Simulation summary

- Ga2Si2O7 (C2/m, monoclinic): DFT (PBEsol) B0 185 GPa
- Al2CuTi2 (R3m, rhombohedral): SevenNet-0 (machine-learned potential) B0 106 GPa
- Y3ScIn4 (Im-3m): PET-OMAD-S (machine-learned potential) B0 62 GPa
- AlBr2I (C2/m, monoclinic): MACE-MPA-0+D3(BJ) (machine-learned potential) B0 19 GPa
- SbTaO4 (Cmc21): PET-OMAD-S (machine-learned potential) B0 70 GPa
- TiFe2Cd (P4/mmm): MACE-MPA-0 (machine-learned potential) B0 125 GPa
- Au5Al (Pmmn): DFT (PBEsol) B0 162 GPa
- LuSbO4 (I41/amd), on the lattice of LuVO4: hybrid DFT (HSE06) B0 214 GPa
- Ca2Ir4ZnSi3 (P-4m2), on the lattice of Ca2Ir4ZnGe3: PET-OMAD-S (machine-learned potential) B0 120 GPa
- Pd2NiAu (P3m1, trigonal): PET-OMat-S (machine-learned potential) B0 161 GPa
- SnFeBiSrO6 (R3, rhombohedral), constrained to the SrBiFeTiO6 lattice: DFT (r2SCAN) B0 177 GPa
- MoV2O8 (C2, monoclinic): MACE-MPA-0 (machine-learned potential) B0 56 GPa
- W2ZrNbC4 (P2/m, monoclinic): DFT (r2SCAN) B0 325 GPa
- InK2 (P6/mmm, hexagonal): PET-OMAD-S (machine-learned potential) B0 10 GPa
- AuRuTa4 (P4/mmm, tetragonal): PET-OMat-S (machine-learned potential) (remark: doubtful: it relaxed to a cell whose proportions differ from the given one's by over 8%) B0 196 GPa
- Al2O3 (P63/mmc, hexagonal): hybrid DFT (HSE06) B0 236 GPa [experiment: Al2O3 (phase not stated): bulk modulus = 250 GPa (298 K, adiabatic)]
- Co2NbB4 (Immm, orthorhombic): DFT (r2SCAN) B0 304 GPa
- CdZn2Y2 (P4/mbm, tetragonal): PET-OMAD-S (machine-learned potential) B0 65 GPa
- Zr3Sr2O8 (C2/m, monoclinic): rigid-ion Morse (force field) B0 99 GPa
- ZrY3O (Pm-3m, cubic): DFT-LDA B0 89 GPa
- HfAlScMgO6 (R3, rhombohedral), constrained to the MgAlGaHfO6 lattice: MACE-MPA-0 (machine-learned potential) B0 205 GPa
- CoSr2Ge (R3m, rhombohedral): hybrid DFT (HSE06) (remark: doubtful: differences from other cells or methods may come from unequal k-meshes, smearings or other settings) B0 24 GPa
- Li3Ti5 (P4/mmm, tetragonal): DFT (PBEsol) B0 46 GPa
- ordered In0.5Al0.5P0.5As0.5 (P3m1, trigonal): DFT (PBEsol) B0 68 GPa
- Ni5Fe2V (I4/mmm, tetragonal): DFT (r2SCAN) (remark: doubtful) B0 196 GPa
- FeTaSc2 (Imm2, orthorhombic): hybrid DFT (HSE06) B0 118 GPa
- PtTiS3Se (Pm, monoclinic): r2SCAN+rVV10 B0 41 GPa
- Al3ReZr3Si2 (P-62m, hexagonal): hybrid DFT (HSE06) B0 130 GPa
- LuHBrI (P-3m1): r2SCAN+D3(BJ) B0 29 GPa
- Ir2FeMo (Pmmm, orthorhombic): DFT (PBEsol) (remark: not the ground state) B0 303 GPa
- Mg6YLu (P4/mmm, tetragonal): PET-OMAD-S (machine-learned potential) B0 41 GPa
- PdKCsSi2 (P-6m2, hexagonal): vdW-DF-C09 B0 22 GPa